With HSE06, we obtain for a complex of F at the O position and Ti at the Hf position in m-HfO₂ (charge -1, spin 1, on the O site with 3 Hf at a mean 2.08 Å, about C1 symmetry, nucleus: Hf with 7 O at 2.07 to 2.27 Å, 3.31 Å from the atom with the most spin) (remark: hardly checked against measurements for such a metal; the isotropic part lacks core polarization) an isotropic component of the ¹⁷⁷Hf hyperfine tensor of 2.91 MHz and a dipolar ¹⁷⁷Hf hyperfine coupling constant T (A∥ = a_iso + 2T) of -0.06 MHz.